First-principles data

ωB97X-D3(BJ) predicts that gaseous AlMe3(PMe3)⁺ (doublet, cation of: trimethyl(trimethylphosphine)aluminium) has a widest angle at aluminum between Al–C and Al–P bonds of 110 °.